Simulation summary

We ran r2SCAN meta-GGA on NaTcF$_6$ in R-3, rhombohedral and found that its distance between the nearest technetium and fluorine atoms is 1.88 Å and its distance between the nearest sodium and fluorine atoms is 2.28 Å. We ran r²SCAN+rVV10 on K$_2$AgLaBr$_6$ in P2$_1$/c, monoclinic and found that its distance between the nearest silver and bromine atoms is 2.84 Å, its distance between the nearest lanthanum and bromine atoms is 2.93 Å and its distance between the nearest potassium and bromine atoms is 3.26 Å. When TiNi$_4$P$_2$ in P4$_2$/mnm, tetragonal is calculated with r2SCAN meta-GGA, the distance between the nearest nickel and phosphorus atoms is 2.18 Å and the distance between the nearest titanium and phosphorus atoms is 2.67 Å. When NaPtF$_6$ in P312, trigonal is calculated with r2SCAN meta-GGA, the distance between the nearest platinum and fluorine atoms is 1.90 Å and the distance between the nearest sodium and fluorine atoms is 2.29 Å. We ran r2SCAN meta-GGA on Ca2Ru2BP2 in C2/m and found that its distance between the nearest ruthenium and boron atoms is 1.93 Å, its distance between the nearest ruthenium and phosphorus atoms is 2.31 Å and its distance between the nearest calcium and boron atoms is 2.73 Å. We ran r²SCAN+rVV10 on Na$_2$TlBiBr$_6$ in R3, rhombohedral and found that its distance between the nearest bismuth and bromine atoms is 2.85 Å, its distance between the nearest sodium and bromine atoms is 2.90 Å and its distance between the nearest thallium and bromine atoms is 3.21 Å. When AlPSeS$_3$ in P1, triclinic is calculated with r2SCAN meta-GGA, the distance between the nearest phosphorus and sulfur atoms is 2.06 Å, the distance between the nearest phosphorus and selenium atoms is 2.21 Å and the distance between the nearest aluminum and sulfur atoms is 2.28 Å. We ran r2SCAN meta-GGA on Sr2LaPd in P4/nmm and found that its distance between the nearest lanthanum and palladium atoms is 2.99 Å, its distance between the nearest strontium and palladium atoms is 3.07 Å and its d$_{NN}$(Sr–Sr) is 4.22 Å. When YRuCuGe$_2$ in I-4m2, tetragonal is calculated with r2SCAN meta-GGA, the distance between the nearest copper and germanium atoms is 2.44 Å, the distance between the nearest ruthenium and germanium atoms is 2.44 Å and the distance between the nearest yttrium and germanium atoms is 3.13 Å. We ran r²SCAN+U on Co2OF3 in C2/m and found that its distance between the nearest cobalt and oxygen atoms is 1.74 Å and its distance between the nearest cobalt and fluorine atoms is 1.99 Å. When TlBa$_2$PuO$_6$ in C2/m, monoclinic is calculated with r2SCAN meta-GGA, the distance between the nearest plutonium and oxygen atoms is 2.00 Å, the distance between the nearest thallium and oxygen atoms is 2.64 Å and the distance between the nearest barium and oxygen atoms is 2.67 Å. When Zr$_2$TiZnN in P4/mmm, tetragonal is calculated with r2SCAN meta-GGA, the distance between the nearest titanium and nitrogen atoms is 2.01 Å, the distance between the nearest zirconium and nitrogen atoms is 2.25 Å and the distance between the nearest zirconium and zinc atoms is 3.01 Å. When MnZrSnO6 in P42nm is calculated with r²SCAN+U, the distance between the nearest manganese and oxygen atoms is 1.91 Å, the distance between the nearest tin and oxygen atoms is 2.06 Å and the distance between the nearest zirconium and oxygen atoms is 2.08 Å. We ran r²SCAN+rVV10 on monoclinic Tl₂CeSe₃ (thallium cerium selenide) in C2/m and found that its distance between the nearest cerium and selenium atoms is 2.84 Å and its distance between the nearest thallium and selenium atoms is 3.13 Å. When Cu3Ge in I4/mmm is calculated with r2SCAN meta-GGA, the d$_{NN}$(Cu–Cu) is 2.59 Å and the distance between the nearest copper and germanium atoms is 2.59 Å. We ran r2SCAN meta-GGA on Sr$_2$RuN$_2$ in I4/mmm, tetragonal and found that its distance between the nearest ruthenium and nitrogen atoms is 1.82 Å and its distance between the nearest strontium and nitrogen atoms is 2.70 Å. When Ca$_6$Sn$_2$P in P-62m, hexagonal is calculated with r2SCAN meta-GGA, the distance between the nearest calcium and phosphorus atoms is 3.05 Å and the distance between the nearest calcium and tin atoms is 3.17 Å. We ran r2SCAN meta-GGA on PmTiSbO$_6$ in P-31c, trigonal and found that its distance between the nearest titanium and oxygen atoms is 1.97 Å, its distance between the nearest antimony and oxygen atoms is 1.98 Å and its distance between the nearest promethium and oxygen atoms is 2.39 Å. When RaPtAsO$_6$ in P312, trigonal is calculated with r2SCAN meta-GGA, the distance between the nearest arsenic and oxygen atoms is 1.85 Å, the distance between the nearest platinum and oxygen atoms is 1.98 Å and the distance between the nearest radium and oxygen atoms is 2.75 Å. When SrMnF4 in Cmc21 is calculated with r²SCAN+U, the distance between the nearest manganese and fluorine atoms is 2.06 Å and the distance between the nearest strontium and fluorine atoms is 2.42 Å. When SrPd$_3$Si$_2$ in C2/m, monoclinic is calculated with r2SCAN meta-GGA, the distance between the nearest palladium and silicon atoms is 2.37 Å, the d$_{NN}$(Si–Si) is 2.39 Å and the distance between the nearest strontium and palladium atoms is 3.26 Å. When Cs$_3$Ca$_2$PuCl$_9$ in P-3m1, trigonal is calculated with r²SCAN+U, the distance between the nearest calcium and chlorine atoms is 2.70 Å, the distance between the nearest plutonium and chlorine atoms is 2.83 Å and the distance between the nearest cesium and chlorine atoms is 3.87 Å. We ran r2SCAN meta-GGA on Mg$_2$Pd$_8$As in P4/mmm, tetragonal and found that its distance between the nearest palladium and arsenic atoms is 2.48 Å, its distance between the nearest magnesium and palladium atoms is 2.79 Å and its d$_{NN}$(Pd–Pd) is 2.79 Å. When MgAg2Sn in P4/mmm is calculated with r2SCAN meta-GGA, the distance between the nearest silver and tin atoms is 3.00 Å and the distance between the nearest magnesium and silver atoms is 3.00 Å. We ran r2SCAN meta-GGA on CsCl-type RhBe and found that its distance between the nearest rhodium and beryllium atoms is 2.39 Å. When BaLa$_5$Sb$_6$ in C2/m, monoclinic is calculated with r²SCAN+rVV10, the distance between the nearest lanthanum and antimony atoms is 3.20 Å and the distance between the nearest barium and antimony atoms is 3.41 Å. We ran r2SCAN meta-GGA on MgIrSi2 in Cmcm and found that its distance between the nearest iridium and silicon atoms is 2.47 Å and its distance between the nearest magnesium and iridium atoms is 2.56 Å. We ran r2SCAN meta-GGA on ZrRuGa in P-62m, hexagonal and found that its distance between the nearest ruthenium and gallium atoms is 2.50 Å and its distance between the nearest zirconium and gallium atoms is 2.75 Å. We ran r²SCAN+U on V$_2$O$_3$(OH) in Pm, monoclinic and found that its distance between the nearest oxygen and hydrogen atoms is 0.98 Å and its distance between the nearest vanadium and oxygen atoms is 1.79 Å. When Sc$_3$Mn$_2$RhSi$_3$ in Amm2, orthorhombic is calculated with r2SCAN meta-GGA, the distance between the nearest rhodium and silicon atoms is 2.50 Å, the distance between the nearest manganese and silicon atoms is 2.54 Å and the distance between the nearest scandium and silicon atoms is 2.75 Å. When Ba3CeTh2N6 in C2/m is calculated with r2SCAN meta-GGA, the distance between the nearest cerium and nitrogen atoms is 2.48 Å, the distance between the nearest thorium and nitrogen atoms is 2.50 Å and the distance between the nearest barium and nitrogen atoms is 2.90 Å. When Sc4HfZr3 in C2/m is calculated with r2SCAN meta-GGA, the distance between the nearest scandium and hafnium atoms is 3.19 Å and the distance between the nearest scandium and zirconium atoms is 3.19 Å.